Calculated properties

At the PET-OMat-S (machine-learned potential) level, the (010) face of CrCoP (space group Pnma) (film thickness 7.0 Å) shows a surface energy γ of 2.3 J/m². At the HSE06 level, the (100) surface of Ti2PtSi2 (space group P4/mbm) (15.4 Å film) (remark: doubtful: it includes the strain energy of another functional's geometry) shows a surface energy γ of 2.2 J/m². At the PBEsol level, the (110) face of VAu3 (space group P4/nmm) (film thickness 8.8 Å) shows a surface energy γ of 1.4 J/m². According to BEEF-vdW, the (10-10) face of Hf3AuCu2Zn3 (space group P-62m) (film thickness 12.0 Å) (remark: doubtful: it includes the strain energy of another functional's geometry) has a surface energy γ of 2.1 J/m².